When A15 Nb3Ga (210) is calculated with r2SCAN meta-GGA, the surface energy is 2.10 J/m².
When cubic Co3Ge in Fm-3m, no. 225 is calculated with r2SCAN meta-GGA, the volume is 11.3 Å³ per atom.